Calculated properties

PtPd$_{2}$Mo (No. 139) was studied in r²SCAN, where its density of states at the Fermi level with spin-orbit coupling equals 0.60 per eV per atom.
C6H10Cl2Cu2N2O2 (C2/c) was studied in HSE06, where its computed band gap equals 4.24 eV.